Computed values

Compound; Case; Method; Remark; Quadrupole coupling C_Q of ⁷¹Ga [MHz]; Field-gradient asymmetry η
amorphous InGaZnO4 quenched at 270 K/ps; "Ga atom (bonded to 4 O; 3.23 Å from the defect) at an O vacancy holding one H (charge -1; as H on metal; the missing O was bonded to 2 In and 2 Zn; nearest metals Zn at 1.7 Å, Zn at 1.9 Å, In at 2.7 Å, In at 2.7 Å and Ga at 3.2 Å)"; r2SCAN; "such values missed their lab check; a learned potential made the glass; metals trap two of the electrons, and in HSE06 such forms are almost never as stable as charge +1; includes a lasting rearrangement of the glass"; 26.2; 0.34